At the transition-state theory on r2SCAN+rVV10 level, the reaction Co(CO)3(NO) → Co(CO)2(NO)* + CO at a full inhibitor layer of (dimethylamino)trimethylsilane (bound by SiMe3(NMe2) + H* → SiC3H9* + C2H7N; 2.8 per nm²) on amorphous SiO2 with 4.1 OH per nm² (1.45 nm² cell, gas at 10 Pa) (remark: not checked against measurements; one patch of a glass that a learned potential made; the slab has a lower form; with estimated vibrations) shows a kB T² d ln k/dT for the reaction from the adsorbed state at 250 °C of 1.68 eV, a log10 of the frequency factor for reaction of the adsorbed molecule in s⁻¹ at 250 °C of 13.6, a log10 of the rate constant from the adsorbed state in s⁻¹ at 250 °C of -2.7, a log10 of the backward rate constant (s⁻¹) at 250 °C of 10.9 and a log10 of the reaction probability at 250 °C of -15.9.
According to transition-state theory on r2SCAN+rVV10, the reaction [C6H6N]* + Ru(acac)2(CO)2 → [C6H6N]Ru(acac)2(CO)* + CO (Ru(acac)2(CO)2 = bis(acetylacetonato)dicarbonylruthenium) at a full inhibitor layer of aniline (bound by aniline → C6H6N* + ½ H2; 4.5 per nm²), less one molecule per cell, on pristine TiN(100) (1.78 nm² surface unit cell, gas-phase pressure of 10 Pa) (remark: not checked against measurements; with estimated vibrations) has a kB T² d ln k/dT for the reaction from the adsorbed state at 250 °C of 2.58 eV, a log10 of the frequency factor for reaction of the adsorbed molecule in s⁻¹ at 250 °C of 9.7, a log10 of the rate constant from the adsorbed state in s⁻¹ at 250 °C of -15.2, a log10 of the backward rate constant (s⁻¹) at 250 °C of 6.3 and a log10 of the reaction probability at 250 °C of -26.7.
According to transition-state theory on r2SCAN+rVV10, the reaction [C8H18O3P]H* + Ru(EtCp)2 → [C8H18O3P]Ru(EtCp)* + EtCpH (Ru(EtCp)2 = bis(ethylcyclopentadienyl)ruthenium) at a full inhibitor layer of octylphosphonic acid (bound by OctPO3H2 → PC8H18O3* + ½ H2; 5.7 per nm²) on clean Ru(0001) (1.57 nm² surface unit cell, gas-phase pressure of 10 Pa) (remark: not checked against measurements; a lower path may exist; an inhibitor lifts off the surface, over an unknown barrier; from a constrained structure, not a true saddle; with estimated vibrations) has a kB T² d ln k/dT for the reaction from the adsorbed state at 250 °C of 11.15 eV, a log10 of the frequency factor for reaction of the adsorbed molecule in s⁻¹ at 250 °C of 12.8, a log10 of the rate constant from the adsorbed state in s⁻¹ at 250 °C of -94.6 and a log10 of the reaction probability at 250 °C of -109.4.
At the transition-state theory on r2SCAN+rVV10 level, the reaction [C4H10O3P]* + Ru(tmm)(CO)3 → [C4H10O3P]Ru(tmm)(CO)2* + CO (Ru(tmm)(CO)3 = tricarbonyl(trimethylenemethane)ruthenium) at a full inhibitor layer of butylphosphonic acid (bound by BuPO3H2 + OH* → PC4H10O3* + H2O; 3.4 per nm²) on amorphous MoO3 with 4.1 OH/nm² (model of the native oxide on Mo) (1.46 nm² surface unit cell, gas-phase pressure of 10 Pa) (remark: not checked against measurements; an unconfirmed saddle; one patch of a glass that a learned potential made; with estimated vibrations) shows a kB T² d ln k/dT for the reaction from the adsorbed state at 250 °C of 1.99 eV, a log10 of the frequency factor for reaction of the adsorbed molecule in s⁻¹ at 250 °C of 14.0, a log10 of the rate constant from the adsorbed state in s⁻¹ at 250 °C of -5.1, a log10 of the backward rate constant (s⁻¹) at 250 °C of 8.9 and a log10 of the reaction probability at 250 °C of -18.6.
According to transition-state theory on optB88-vdW//r2SCAN+rVV10, the reaction Mo(CO)6 → Mo(CO)6* (between the inhibitors) at a full inhibitor layer of C6H6 (bound by C6H6 → C6H5* + ½ H2; 2.6 per nm²) on clean Mo(110) (1.54 nm² surface unit cell, gas-phase pressure of 10 Pa) (remark: not checked against measurements; from a constrained structure, not a true saddle; the inhibitors move aside, over an unknown barrier; the top is only an upper limit; the top may be a constrained point on the way into the layer; with estimated vibrations) has a kB T² d ln k/dT for the reaction from the adsorbed state at 250 °C of 0.54 eV, a log10 of the rate constant from the adsorbed state in s⁻¹ at 250 °C of 4.1, a log10 of the backward rate constant (s⁻¹) at 250 °C of -11.4 and a log10 of the reaction probability at 250 °C of -7.4.
At the transition-state theory on rev-vdW-DF2//r2SCAN+rVV10 level, the reaction Ru(tmm)(CO)3 → Ru(tmm)(CO)2* + CO* (Ru(tmm)(CO)3 = tricarbonyl(trimethylenemethane)ruthenium) at a full inhibitor layer of aniline (bound by aniline → C6H6N* + ½ H2; 3.7 per nm²), less one molecule per cell, on clean Cu(110) (1.08 nm² surface unit cell, gas-phase pressure of 10 Pa) (remark: not checked against measurements; the inhibitors move aside, over an unknown barrier; the top may be a constrained point on the way into the layer; with estimated vibrations) shows a kB T² d ln k/dT for the reaction from the adsorbed state at 250 °C of 0.84 eV, a log10 of the rate constant from the adsorbed state in s⁻¹ at 250 °C of 4.4, a log10 of the backward rate constant (s⁻¹) at 250 °C of 8.2 and a log10 of the forward rate per site in s⁻¹ at 250 °C, ignoring the reverse reaction of -4.7.
At the transition-state theory on ωB97M-V//r2SCAN+rVV10 level, the reaction O-H* + HfCp(OMe)3 → O-Hf(C5H5)(OMe)2* + MeOH (HfCp(OMe)3 = (cyclopentadienyl)trimethoxohafnium) at a full inhibitor layer of (dimethylamino)trimethylsilane (bound by SiMe3(NMe2) + H* → SiC3H9* + C2H7N; 2.5 per nm²), less one molecule per cell, on amorphous HfO2 film surface with an areal OH density of 6.7/nm² (1.19 nm² surface unit cell, gas-phase pressure of 10 Pa) (remark: not checked against measurements; one patch of a glass that a learned potential made; with estimated vibrations) shows a kB T² d ln k/dT for the reaction from the adsorbed state at 250 °C of 0.99 eV, a log10 of the rate constant from the adsorbed state in s⁻¹ at 250 °C of 3.5 and a log10 of the reaction probability at 250 °C of -3.9.
At the transition-state theory on optB88-vdW//r2SCAN+rVV10 level, the reaction O-H* + InCp → O-In* + CpH (InCp = (cyclopentadienyl)indium) at a full inhibitor layer of aniline (bound by aniline + OH* → C6H6N* + H2O; 4.5 per nm²) on amorphous Al2O3 film surface with an areal OH density of 7.2/nm² (1.11 nm² surface unit cell, gas-phase pressure of 10 Pa) (remark: not checked against measurements; one patch of a glass that a learned potential made; the slab has a lower form; with estimated vibrations) shows a kB T² d ln k/dT for the reaction from the adsorbed state at 250 °C of 1.96 eV, a log10 of the rate constant from the adsorbed state in s⁻¹ at 250 °C of -6.4, a log10 of the backward rate constant (s⁻¹) at 250 °C of -2.5 and a log10 of the reaction probability at 250 °C of -19.3.
At the transition-state theory on rev-vdW-DF2//r2SCAN+rVV10 level, the reaction [C4H9S]* + HfCl4 → Cl* + [C4H9S]HfCl3 at a full inhibitor layer of butanethiol (bound by BuSH → C4H9S* + ½ H2; 5.3 per nm²) on W(110), with half a layer of O in threefold hollows (2×1) (1.70 nm² cell, gas at 10 Pa) (remark: not checked against measurements; from a constrained structure, not a true saddle; with estimated vibrations) shows a kB T² d ln k/dT for the reaction from the adsorbed state at 250 °C of 4.38 eV, a log10 of the rate constant from the adsorbed state in s⁻¹ at 250 °C of -29.9 and a log10 of the reaction probability at 250 °C of -44.3.